First-principles data

compound & system & theory & remark & result \\
\hline
one P atom on isolated single-layer h-BN with a tetravacancy (N + 3 nearest neighbours) whose 6 rim atoms are O-substituted & at the landing position & r2SCAN+rVV10 & within the noise & highest harmonic vibrational frequency of the guest (sheet fixed) 44 cm^-1; 2nd highest harmonic normal-mode frequency of the guest with all host atoms fixed 36 cm^-1; ω$_{harm}$ of the guest (3rd highest mode, frozen sheet) 20 cm^-1 \\
one Br atom on free-standing pristine monolayer 1H-WSe2 & at the transition state for passing through & r2SCAN+rVV10 & bonds of the sheet break open; new bonds form within the sheet & highest harmonic vibrational frequency of the guest (sheet fixed) 252 cm^-1; 2nd highest harmonic normal-mode frequency of the guest with all host atoms fixed 126 cm^-1 \\
one F atom on free-standing monolayer h-BN with a Stone–Wales defect & relaxed defect has out-of-plane asymmetry, one face labeled upper, at the transition state for passing through it & r2SCAN+rVV10 & bonds of the sheet break open; the atom heals the defect & highest harmonic vibrational frequency of the guest (sheet fixed) 912 cm^-1; 2nd highest harmonic normal-mode frequency of the guest with all host atoms fixed 460 cm^-1; harmonic wavenumber of the guest with the sheet held still, 3rd highest mode, negative if imaginary -213 cm^-1 \\
single phosphorus atom on a pristine suspended single-layer 1H-WSe$_{2}$ membrane & at the landing position & r2SCAN+rVV10 & within the noise & 2nd highest harmonic normal-mode frequency of the guest with all host atoms fixed 95 cm^-1; ω$_{harm}$ of the guest (3rd highest mode, frozen sheet) 61 cm^-1 \\